Simulation summary

When tricarbonyl(trimethylenemethane)ruthenium adsorbed on AlN(0001) surface terminated by NH2 on three quarters of the top Al and by NH3 on the remaining quarter (1.00 nm² slab cell, gas phase at 10 Pa) is calculated with transition-state theory on rev-vdW-DF2//r2SCAN+rVV10 (remark: not checked against measurements; the polar slab has an unscreened field), the log10 of the equilibrium fractional coverage by the intact molecule at 250 °C, ignoring reactions is -9.6. We ran transition-state theory on rev-vdW-DF2//r2SCAN+rVV10 on diethylzinc adsorbed on bare molybdenum(110) (1.12 nm² slab cell, gas phase at 10 Pa) (remark: this method missed its lab check on desorption) and found that its log10 of the equilibrium fractional coverage by the intact molecule at 250 °C, ignoring reactions is 0.0. When pentakis(dimethylamido)tantalum adsorbed on a full inhibitor layer of aniline (bound by aniline → C6H6N* + ½ H2; 1.9 per nm²) on bare ruthenium(0001) (1.57 nm² slab cell, gas phase at 10 Pa) is calculated with transition-state theory on rev-vdW-DF2//r2SCAN+rVV10 (remark: not checked against measurements; with estimated vibrations), the log10 of the equilibrium fractional coverage by the intact molecule at 250 °C, ignoring reactions is -7.9. We ran transition-state theory on ωB97M-V//r2SCAN+rVV10 on (cyclopentadienyl)trimethoxohafnium adsorbed on a full inhibitor layer of acetic acid (bound by AcOH + OH* → C2H3O2* + H2O; 3.4 per nm²), less one molecule per cell, on OH-terminated amorphous SiO2 (4.1 OH nm⁻²) (1.45 nm² slab cell, gas phase at 10 Pa) (remark: not checked against measurements; one patch of a glass that a learned potential made; the slab has a lower form; with estimated vibrations) and found that its log10 of the equilibrium fractional coverage by the intact molecule at 250 °C, ignoring reactions is -5.8. When tetrakis(tert-butoxo)hafnium adsorbed on a full inhibitor layer of acetic acid (bound by AcOH + NH2* → C2H3O2* + NH3; 4.3 per nm²), less one molecule per cell, on a-Si3N4 with 4.3 NH2/nm² and 4.3 NH/nm² (1.16 nm² slab cell, gas phase at 10 Pa) is calculated with transition-state theory on optB88-vdW//r2SCAN+rVV10 (remark: not checked against measurements; crowded by its periodic images; one patch of a glass that a learned potential made; the slab has a lower form; with estimated vibrations), the log10 of the equilibrium fractional coverage by the intact molecule at 250 °C, ignoring reactions is -6.1. When MoOCl4 adsorbed on 4H-SiC(0001) slab with every top-layer silicon atom terminated by one OH group (0.98 nm² slab cell, gas phase at 10 Pa) is calculated with transition-state theory on rev-vdW-DF2//r2SCAN+rVV10 (remark: not checked against measurements; an electron probably moves on adsorption; on the hexagonally stacked one of this polytype's two terraces), the log10 of the equilibrium fractional coverage by the intact molecule at 250 °C, ignoring reactions is -9.0. We ran transition-state theory on HSE06-D3(BJ)//r2SCAN+rVV10 on Si3H8 adsorbed on H-capped silicon (100)-(2×1) surface, one H on each atom of the dimers (1.18 nm² slab cell, gas phase at 10 Pa) (remark: not checked against measurements) and found that its log10 of the equilibrium fractional coverage by the intact molecule at 250 °C, ignoring reactions is -7.2. We ran transition-state theory on ωB97M-V//r2SCAN+rVV10 on MoO2Br2 adsorbed on amorphous WO3 slab with a surface OH density of 4.1 per nm², modeling the native oxide on tungsten (1.46 nm² slab cell, gas phase at 10 Pa) (remark: not checked against measurements; one patch of a glass that a learned potential made) and found that its log10 of the equilibrium fractional coverage by the intact molecule at 250 °C, ignoring reactions is -6.8. We ran transition-state theory on optB88-vdW//r2SCAN+rVV10 on tetrakis(ethylmethylamido)hafnium adsorbed on a full inhibitor layer of acetylacetone (enol) (bound by Hacac → C5H7O2* + ½ H2; 2.7 per nm²), less one molecule per cell, on bare copper(111) (1.48 nm² slab cell, gas phase at 10 Pa) (remark: not checked against measurements; with estimated vibrations) and found that its log10 of the equilibrium fractional coverage by the intact molecule at 250 °C, ignoring reactions is -3.7. We ran transition-state theory on optB88-vdW//r2SCAN+rVV10 on H2O adsorbed on a full inhibitor layer of butylphosphonic acid (bound by BuPO3H2 → PC4H10O3* + ½ H2; 5.4 per nm²) on bare tungsten(110) (1.48 nm² slab cell, gas phase at 10 Pa) (remark: r2SCAN+rVV10 missed its lab check on layers' densities and losses) and found that its log10 of the equilibrium fractional coverage by the intact molecule at 250 °C, ignoring reactions is -11.9. We ran transition-state theory on HSE06-D3(BJ)//r2SCAN+rVV10 on tetrakis(ethylmethylamido)hafnium adsorbed on a full inhibitor layer of aniline (bound by aniline + OH* → C6H6N* + H2O; 4.2 per nm²), less one molecule per cell, on amorphous HfO2 with 6.7 OH per nm² (1.19 nm² cell, gas at 10 Pa) (remark: not checked against measurements; crowded by its periodic images; one patch of a glass that a learned potential made; with estimated vibrations) and found that its log10 of the equilibrium fractional coverage by the intact molecule at 250 °C, ignoring reactions is -7.5. When tetrakis(dimethylamido)hafnium adsorbed on a full inhibitor layer of bis(dimethylamino)dimethylsilane (bound by SiMe2(NMe2)2 + H* → SiC4H12N* + C2H7N; 3.1 per nm²), less one molecule per cell, on amorphous Ta2O5 with 4.7 OH per nm² (1.27 nm² cell, gas at 10 Pa) is calculated with transition-state theory on rev-vdW-DF2//r2SCAN+rVV10 (remark: not checked against measurements; one patch of a glass that a learned potential made; the slab has a lower form; with estimated vibrations), the log10 of the equilibrium fractional coverage by the intact molecule at 250 °C, ignoring reactions is -9.9. When SiHCl3 adsorbed on Si0.5Ge0.5(100)-(2×1), with one H on each dimer atom (1.22 nm² cell, gas at 10 Pa) is calculated with transition-state theory on rev-vdW-DF2//r2SCAN+rVV10 (remark: not checked against measurements; one random arrangement of the alloy), the log10 of the equilibrium fractional coverage by the intact molecule at 250 °C, ignoring reactions is -9.7. When MoCl5 adsorbed on a full inhibitor layer of benzotriazole (bound by benzotriazole → C6H4N3* + ½ H2; 5.0 per nm²) on pristine (100) surface of TiN (1.78 nm² slab cell, gas phase at 10 Pa) is calculated with transition-state theory on rev-vdW-DF2//r2SCAN+rVV10 (remark: not checked against measurements; its electronic state is in doubt; the adsorbed precursor is ionized, so this holds only at about one per cell; with estimated vibrations), the log10 of the equilibrium fractional coverage by the intact molecule at 400 °C, ignoring reactions is -6.6. When MoO2Cl2 adsorbed on a full inhibitor layer of chlorotrimethylsilane (bound by SiMe3Cl + H* → SiC3H9* + HCl; 2.7 per nm²) on OH-terminated amorphous Al2O3 (7.2 OH nm⁻²) (1.11 nm² slab cell, gas phase at 10 Pa) is calculated with transition-state theory on ωB97M-V//r2SCAN+rVV10 (remark: not checked against measurements; one patch of a glass that a learned potential made; the slab has a lower form; with estimated vibrations), the log10 of the equilibrium fractional coverage by the intact molecule at 400 °C, ignoring reactions is -9.5. We ran transition-state theory on optB88-vdW//r2SCAN+rVV10 on SiH4 adsorbed on clean Ge(100)-p(2×2) with buckled dimers (1.28 nm² slab cell, gas phase at 10 Pa) (remark: not checked against measurements) and found that its log10 of the equilibrium fractional coverage by the intact molecule at 250 °C, ignoring reactions is -7.4. We ran transition-state theory on r2SCAN+rVV10 on (dimethylamino)trimethylsilane adsorbed on bare tetragonal W2N(001), of the β-Mo2N type (1.46 nm² slab cell, gas phase at 10 Pa) (remark: not checked against measurements; the slab has a lower form) and found that its log10 of the equilibrium fractional coverage by the intact molecule at 250 °C, ignoring reactions is -0.1. We ran transition-state theory on rev-vdW-DF2//r2SCAN+rVV10 on dichlorobis(cyclopentadienyl)hafnium adsorbed on bare platinum(111) (1.07 nm² slab cell, gas phase at 10 Pa) (remark: this method missed its lab check on desorption; a lower, reacted state exists; its electronic state is in doubt) and found that its log10 of the equilibrium fractional coverage by the intact molecule at 250 °C, ignoring reactions is -3.3.